First-principles data

## VRu₂Zn intermetallic in P4/mmm
SCAN results
density of electronic states g(E) within roughly 0.2 eV on either side of the Fermi level: 0.627 states/eV per atom
average Fermi velocity: 3.777 10⁵ m/s

## WNbC₂ (tungsten niobium carbide) in Pmm2
r2SCAN-L results
V/N: 11.1 Å^3/atom

## LaRuIn5 in P4/mmm
hybrid DFT (HSE06) results
lowest optical-branch frequency at the BZ center (negative for an imaginary mode): 66.75 cm^-1

## La₃AlO (lanthanum aluminum oxide) in P4/mmm
MACE-MPA-0 (machine-learned potential) results
V/N: 24.4 Å^3/atom